First-principles data

| formula | symmetry | functional | result |
|---|---|---|---|
| Cr2MnAl | Immm | r²SCAN | closest Cr–Mn contact distance 2.58 angstrom; closest Mn–Al contact distance 2.61 angstrom |
| Al$_4$Ru$_3$Co | No. 139 | r²SCAN | closest Co–Al contact distance 2.54 angstrom; closest Ru–Al contact distance 2.54 angstrom |
| Mg$_2$AcCa | No. 225 | r²SCAN | closest Ac–Mg contact distance 3.52 angstrom; closest Ca–Mg contact distance 3.52 angstrom |
| Sn$_8$Mg$_4$Ba | No. 139 | r²SCAN | closest Mg–Sn contact distance 3.08 angstrom; minimum Sn–Sn interatomic distance 3.19 angstrom; closest Ba–Sn contact distance 3.66 angstrom |
| Mg14CuSn | P-6m2 | r²SCAN | closest Mg–Cu contact distance 3.01 angstrom; minimum Mg–Mg interatomic distance 3.04 angstrom; closest Mg–Sn contact distance 3.13 angstrom |
| CoK$_5$O$_2$Se | No. 123 | r2SCAN+rVV10 | closest Co–O contact distance 1.73 angstrom; closest K–O contact distance 2.61 angstrom; closest K–Se contact distance 3.48 angstrom |
| rhombohedral Ba₈Sb₃AsBr₄ | No. 166 | r2SCAN+rVV10 | closest Ba–As contact distance 3.29 angstrom; closest Ba–Sb contact distance 3.38 angstrom; closest Ba–Br contact distance 3.50 angstrom |
| Ga$_2$Zn$_2$YLa | No. 164 | r²SCAN | closest Zn–Ga contact distance 2.55 angstrom; closest Y–Zn contact distance 3.05 angstrom; closest La–Ga contact distance 3.30 angstrom |
| Rb4SmTm3Se8 | R-3m | r2SCAN+rVV10 | closest Tm–Se contact distance 2.84 angstrom; closest Sm–Se contact distance 2.91 angstrom; closest Rb–Se contact distance 3.35 angstrom |
| AuAg$_3$Te$_2$ | No. 72 | r2SCAN+rVV10 | closest Au–Te contact distance 2.62 angstrom; closest Ag–Au contact distance 2.88 angstrom; closest Ag–Te contact distance 2.88 angstrom |
| AlCoV$_2$ | No. 139 | r²SCAN | closest Co–Al contact distance 2.43 angstrom; closest V–Co contact distance 2.52 angstrom; minimum V–V interatomic distance 2.57 angstrom |
| In$_9$Co$_4$Sc$_{11}$ | No. 65 | r²SCAN | closest Sc–Co contact distance 2.58 angstrom; closest Co–In contact distance 2.85 angstrom; closest Sc–In contact distance 2.96 angstrom |
| quadruple perovskite V$_4$Cu$_3$NaO$_{12}$ | - | r²SCAN | closest V–O contact distance 1.90 angstrom; closest Cu–O contact distance 1.96 angstrom; closest Na–O contact distance 2.57 angstrom |
| Ti$_2$TeS$_6$ | No. 12 | r2SCAN+rVV10 | closest Ti–S contact distance 2.39 angstrom; closest Te–S contact distance 2.60 angstrom |
| OsY$_2$KO$_6$ | No. 14 | r²SCAN | closest Os–O contact distance 1.93 angstrom; closest Y–O contact distance 2.21 angstrom; closest K–O contact distance 2.39 angstrom |
| Ga$_2$Ag$_3$Ca | No. 65 | r²SCAN | minimum Ga–Ga interatomic distance 2.66 angstrom; closest Ag–Ga contact distance 2.72 angstrom; closest Ca–Ag contact distance 3.13 angstrom |
| In$_3$Mg$_8$ | No. 12 | r²SCAN | minimum Mg–Mg interatomic distance 3.11 angstrom; closest Mg–In contact distance 3.13 angstrom |
| Sr3B2N4 | Immm | r²SCAN | closest B–N contact distance 1.34 angstrom; closest Sr–N contact distance 2.65 angstrom; closest Sr–B contact distance 2.68 angstrom |
| TaIn$_2$Br$_8$ | No. 2 | r2SCAN+rVV10 | closest Ta–Br contact distance 2.49 angstrom; closest In–Br contact distance 2.63 angstrom |
| CoCu$_3$K$_2$F$_{12}$ | No. 2 | r2SCAN+U | closest Co–F contact distance 1.79 angstrom; closest Cu–F contact distance 1.87 angstrom; closest K–F contact distance 2.56 angstrom |
| AuAgTiZr | No. 99 | r²SCAN | closest Ti–Ag contact distance 2.81 angstrom; closest Zr–Au contact distance 2.87 angstrom |
| rubidium trifluoromethoxide | No. 14 | r²SCAN | closest C–O contact distance 1.22 angstrom; closest C–F contact distance 1.40 angstrom; closest Rb–O contact distance 2.87 angstrom |
| GaRhRuSi | No. 216 | r²SCAN | closest Rh–Ga contact distance 2.56 angstrom; closest Ru–Ga contact distance 2.56 angstrom; closest Ru–Si contact distance 2.56 angstrom |
| CsRbZrCl6 | P-31c | r2SCAN+rVV10 | closest Zr–Cl contact distance 2.48 angstrom; closest Rb–Cl contact distance 3.30 angstrom; closest Cs–Cl contact distance 3.40 angstrom |